DFT results

Q: What does PBEsol give for ZrPdGe in No. 189?
A: The atomic volume is 16.8 Å3/atom.